DFT-r2SCAN run on PbTi(BO3)2 (0001) surface [R-3] (remark: may be polar) finished: surface energy per unit area = 1.55 J/m^2